First-principles data

Within vdW-DF-cx, LaTi2CoIr (Cmcm) (remark: doubtful: it includes the strain energy of another functional's geometry) is found to have an enthalpy of mixing ΔH_mix from the I4/mmm end members LaTi₂Ir₂ and LaTi₂Co₂ of -10.51 meV per atom.